a parallel bilayer of WSi2N4 sliding from AbBcBbA BcCaCcB to AbBcBbA CaAbAaC stacking, at +2% biaxial strain, sites lettered from the bottom, anions in capitals by LDA (remark: not checked against measurements) -> 2D elastic stiffness constant C11 of the monolayer 512.2 N/m, 2D elastic stiffness constant C12 of the monolayer 132.6 N/m
antiparallel bilayer of Bi2Se3 sliding from AbCaB CbAcB to AbCaB AcBaC stacking, sites lettered from the bottom, anions in capitals by LDA (remark: not checked against measurements) -> 2D elastic stiffness constant C11 of the monolayer 69.8 N/m, 2D elastic stiffness constant C12 of the monolayer 19.3 N/m